First-principles data

| Crystal | Case | Method | Remark | Average dynamical charge of Zr, Born (transverse) [e] | Average dynamical charge of O, Born (transverse) [e] |
|---|---|---|---|---|---|
| t-ZrO2 (P42/nmc) | pinned to the (011) surface mesh of the polar phase at +3% biaxial strain, own lowest-energy film orientation | r²SCAN+rVV10 | the tetragonal cell is distorted, and is tetragonal only on average | 5.34 | -2.67 |